DFT results

We ran GGA-PBEsol on the solute Pd on the (111) surface of Cu (space group Fm-3m) (unreconstructed, with the A step (close-packed, with a square microfacet), on the vicinal (557) surface with terraces 12.4 Å wide, one Pd per 7.6 Å of step, with Pd in place of a top-layer Cu atom in the terrace's middle) and found that its height h above the ideal (unrelaxed) terrace is 0.05 Å and its closest Pd-Cu contact is 2.55 Å.